Simulation summary

| Compound | System | Method | Remark | Ru 3d5/2 relative binding energy (substrate line set to zero) [eV] |
|---|---|---|---|---|
| bare, unpassivated (110) RuAl | surface Ru atom (bonded to 6 Al and 4 Ru, and to Zn of the adsorbate; 0.1 Å above the adsorbate-free surface's top heavy atom; one of 2 alike) beside intact adsorbed ZnMe2, surface coverage 1.00 nm⁻² | PBEsol ΔSCF on r2SCAN+rVV10 geometries | its lab check passed, but had no case like this; at best metastable, as a reacted form is lower | 0.13 |